Calculated properties

Q: What does PET-MAD-S 1.6 (machine-learned potential) give for InMo$_3$ (P4/mmm, No. 123) (remark: doubtful: it relaxed to a cell whose proportions differ from the given one's by over 8%; without LO-TO splitting)?
A: The highest optical phonon frequency at Γ is 203 cm-1.

Task: estimate the DFT-PBEsol result for Ti4Pt4Si3Ge (P-43m) (remark: doubtful).
Answer: static dielectric constant ε$_0$ 23.2

Task: estimate the DFT-r2SCAN result for In$_6$PSb$_4$As (C2, No. 5).
Answer: mean As–neighbor distance (4 nearest neighbors) 2.664 angstrom and mean Sb–neighbor distance (4 nearest neighbors) 2.826 angstrom

Q: What does PET-MAD-S 1.6 (machine-learned potential) give for ordered Hg$_{0.125}$Zn$_{0.875}$S (P3m1, No. 156)?
A: The lowest optical phonon frequency at Γ (imaginary shown as negative) is 20.59 cm-1, the directionally averaged lattice thermal conductivity κ$_L$ at room temperature is 4.110 W/mK, the lattice thermal conductivity κ$_⊥$ (normal to c) at room temperature is 5.390 W/mK, the κ$_L$ along the c axis at room temperature is 1.549 W/mK and the average lattice thermal conductivity of the isotopically pure crystal at room temperature is 4.338 W/mK.